Simulation summary

formula & symmetry & case & theory & result \\
\hline
Na2PtS2 & Immm & - & hybrid DFT (HSE06) & E$_{f}$ -0.99 eV per atom \\
cubic Ag$_{9}$NTe$_{3}$ & Pm$\bar{3}$m & - & WC & bulk modulus B$_{0}$ 80 GPa \\
Co4Ge & C2/c & - & PET-OMat-S (machine-learned potential) & E$_{f}$ -0.02 eV per atom \\
orthorhombic TiPt$_{3}$Au$_{2}$ & Cmmm & - & WC & density of states within about 0.2 eV of the Fermi energy 0.495 states/eV per atom \\
Ag8Pd & P-3m1 & - & DFT (r2SCAN) & density of states within about 0.2 eV of the Fermi energy 0.282 states/eV per atom \\
Tl5Sn3 & P4/mmm & - & DFT (r2SCAN) & density 9.689 g cm⁻³; ⟨d$_{NN}$⟩ 3.328 angstrom; a-axis length 3.328 angstrom; c-axis length 21.33 angstrom; avg. NN distance at the Tl site (12 neighbors) 3.507 angstrom \\
tetragonal Na$_{3}$AlF$_{6}$ & I4/mmm & - & hybrid DFT (HSE06) & average electron effective mass 0.63 m₀ \\
ilmenite-type ZnGeO$_{3}$ & - & +1.5% shear strain between [0001] and [1-100] & hybrid DFT (HSE06) & calculated direct gap E$_{g}$,dir 4.598 eV; E$_{strained}$ − E$_{unstrained}$ 0.258 meV atom⁻¹; shearing stress (τ) 0.456 GPa \\